DFT results

When a 2D sheet of TiSe2 [R-3m] (layer number N = 1) is calculated with optB88-vdW (remark: doubtful), the work function is 5.60 eV.

We ran PBEsol on an aluminum dopant on a gallium site (Al_Ga) (9-fold site) in Y4PtGa12 [Im-3m] (1 out of 24) and found that its density of states within about 0.4 eV of the Fermi level is 0.244 states/eV per atom.

When Y2InP(11-20) [R-3m] (slab thickness = 3.9 Å) is calculated with PBEsol (remark: doubtful), the density of states within about 0.2 eV of the Fermi level is 0.795 states/eV per atom.

When Y2PbTe4 [C2/m] is calculated with PBEsol, the hole mass (harmonic mean over directions) is 0.475 m_e, the shear modulus (Hill average) is 16.28 GPa, the Young's modulus (Hill average) is 41.91 GPa, the Poisson's ratio (Hill average) is 0.287 and the longitudinal speed of sound in a polycrystal is 3.001 km/s.

When a neutral lanthanum-on-rhodium antisite defect (La_Rh) in La2Rh3Zn [R-3m] (relative to the pure elements, supercell of 24 atoms) is calculated with PET-MAD-S 1.6 (machine-learned potential), the formation energy is 2.61 eV.

When a neutral Bi vacancy (site 1 of 3) in La2RhBi4 [P-4m2] (28-atom cell) is calculated with r2SCAN, the density of states within about 0.4 eV of the Fermi level is 0.631 states/eV per atom.

When the (110) surface of Sr4Cu2Al3 [C2/m] (11.7 Å film) is calculated with r2SCAN+SOC, the density of states within about 0.2 eV of the Fermi level is 0.630 states/eV per atom.

When Mn3Ge [P63/mmc] is calculated with HISS, the calculated band gap is 0.00 eV. Experimentally, Mn3Ge (phase not stated) has a band gap of 0 eV (a metal, no gap).

When K2PdS2(010) [Cmc21] (slab thickness = 11.5 Å) is calculated with r2SCAN, the surface energy is 0.58 J/m2.

When Au3Al3SeS5 [Cm] is calculated with r2SCAN, the volume is 19.9 Å³/atom.

When NiAu2Zn(110) [P4mm] (slab thickness = 8.1 Å) is calculated with PET-OMat-S (machine-learned potential), the surface energy is 1.01 J/m2.

When a neutral oxygen interstitial defect (O_i) in V2W3N5 [Cm] (30-atom supercell) is calculated with MS0, the density of states within about 0.4 eV of the Fermi level is 0.435 states/eV per atom.